According to DFT-r2SCAN, C15 ScAl2 has a density of states within about 0.2 eV of the Fermi energy of 0.576 states/eV per atom.